Calculated properties

1. MgNi₄Zn₅Ge₂ (#74): RPBE (remark: relaxed again to a volume 9% larger than its try's) E_ads of CO (RPBE) -1.15 eV
2. Cd₈SnSi₃O₁₆ (#21), wavelength: 365, thickness: 1000, diameter: 30, bias: 2, gap: HSE06, bands: semilocal: AMSET (on r2SCAN's bands) μe in the photodiode 63.7 cm²/(V s), photodiode hole mobility μh 1.3 cm²/(V s)
3. Y₃Th₂Sn₃ (0001) (#193): r²SCAN ΔE_ads of undissociated CH₄ at the r²SCAN level -0.13 eV
4. Ta₃Nb₄B₄C₄ (001) (#71): r²SCAN ΔE_ads of undissociated H₂O at the r²SCAN level -0.58 eV
5. ScNiAl (#62): r²SCAN cell volume per atom 16 Å³/atom
6. La₄N₃F (0001) (#166): RPBE E_ads(N) from RPBE -1.52 eV
7. Mg₂Sn₃Se₈ (#198), Li in an interstitial position (Liᵢ): r2SCAN+rVV10 (remark: may include the filling of a band) Eb of one added Li atom 2.05 eV, insertion voltage for a single Li atom 2.05 V
8. KInH4 (Pnma): r²SCAN cell volume per atom 17 Å³/atom
9. MgVO₂ (#227): r2SCAN+U bulk elastic modulus 176 GPa
10. Cu4TiS4 (P-43m): r2SCAN+rVV10 net spin moment 0.0 μB/atom
11. CsRh₈Zn₂Ga₂As₃ (#123): r²SCAN modulus of rigidity 51 GPa, Young modulus 128 GPa
12. Tl₂GeO₃ (#36): r²SCAN net spin moment 0.0 μB/atom
13. RbNbSe2 (R3m): r2SCAN+rVV10 cell volume per atom 24 Å³/atom
14. Y₃O₄ (#63): r²SCAN bulk elastic modulus 158 GPa
15. Cd2ZnBeTe4 (I-4): r²SCAN formation energy per atom -0.5 eV per atom
16. Nd₅NSe₄ (101̄) (#12): PBEsol E_vac − EF 2.7 eV
17. Ac₅Si₃ (0001) (#193): r²SCAN surface formation energy 0.7 J/m2
18. Y₂HfS₅ (#12): HSE06 calculated band-gap energy 2.4 eV
19. BaY₂O₄ (barium yttrium oxide) (#62): HSE06 formation energy per atom -3.4 eV per atom
20. LiCu₃SiTe₄ (#62): r²SCAN bulk elastic modulus 50 GPa
21. Be₂InNb₆O₁₁ (#164): r²SCAN ρ 5.14 g/cc, energy above the convex hull of competing phases 164 meV per atom, E_coh 6.36 eV per atom, total density of states (TDOS) at EF 0.25 per eV per atom
22. SnTeO₄F₂ (#113), spin-unpolarized: r2SCAN+rVV10 cell volume per atom 12 Å³/atom
23. PbLu₆Y₅O₁₈ (#6): r²SCAN cell volume per atom 15 Å³/atom
24. Ba₄WO₇ (001) (#4): the study of adsorption in HSE06+D4 (starting from r2SCAN's structures) (remark: at this coverage) ΔE_H* (HSE06+D4) 0.18 eV
25. Heusler Ni2TiGa (Fm-3m), (331) surface, no spin: r²SCAN surface formation energy 2.1 J/m2
26. Mn₇Ge₃O₂₀ (#8): r²SCAN formation energy per atom -1.9 eV per atom
27. NaCaZrTaO₆ (#4), pair: Ta Zr: a learned potential energy cost of the most favorable two-atom site exchange from a machine learning interatomic potential, in cells relaxed by that potential and not by DFT 0.34 eV, lowest alternative site-ordering energy with the crystal as zero, by MLIP on cells optimised with the MLIP and not DFT (smallest cells, or any cell when clearly below zero) 9 meV per atom
28. PrAu₂Ga₂ (#129): r²SCAN ρ 10.96 g/cc, energy above the convex hull of competing phases -22 meV per atom, total density of states (TDOS) at EF 0.47 per eV per atom
29. CoRu₇ (#187): r²SCAN ρ 12.07 g/cc, energy above the convex hull of competing phases 77 meV per atom, E_coh 6.02 eV per atom, total density of states (TDOS) at EF 0.98 per eV per atom
30. Hf5Si4 (P41212), (102) surface: r²SCAN surface formation energy 2.2 J/m2
31. CsHf₄Ta₂Te₂Se₂ (#115): r2SCAN+rVV10 net spin moment 0.0 μB/atom
32. MgBe₂Zn₂Po₅ (#5), H in an interstitial position (Hᵢ): r2SCAN, against HSE06's band edges donor depth below Ec 0.84 eV, EA − EV 0.55 eV, energy separation between the deepest defect level and the nearest band edge 0.55 eV, H⁺ interstitial formation energy at the top of the valence band (chemical potential from H₂ gas) 1.23 eV